{"compound": "SiN(CH3)2(ads) on Mo(110)", "method": "RPBE//rev-vdW-DF2", "remark": "the same calculation in rev-vdW-DF2 missed its lab check", "ΔEf [CH4(g)/NH3(g)/SiH4(g)/H2(g) reference] [eV]": 0.72}
{"compound": "C2 on Si-terminated Mo5Si3(110)", "method": "optB88-vdW//rev-vdW-DF2", "remark": "the same calculation in rev-vdW-DF2 missed its lab check", "formation energy referenced to gas-phase CH4 and H2 [eV]": 4.22}
{"compound": "CN on Si-terminated Mo3Si(110)", "method": "RPBE//rev-vdW-DF2", "remark": "the same calculation in rev-vdW-DF2 missed its lab check", "formation energy (gas-phase references: CH4, NH3, H2) [eV]": 3.09}
{"compound": "H interstitial near the amorphous Al2O3/amorphous InGaZnO4 interface", "system": "depth of 1.7 Å in amorphous InGaZnO4 from interface 1, 1 O neighbor(s) in charge state +1, 2 In neighbor(s) in charge state -1, EF = E_VBM of a-InGaZnO4, referenced to molecular H2", "method": "r2SCAN meta-GGA", "remark": "one site in one model; its depth differs with its charge; not checked against measurements", "formation energy of the defect with charge q = -1 [eV]": 2.10}